Computed values

Calculations on CdZn2S3 [Cc] with PBEsol yield a static dielectric constant of 9.4.

Calculations on ordered CdSe0.5Te0.5 [P3m1] with GW (G₀W₀@r²SCAN) yield a calculated energy band gap of 1.14 eV.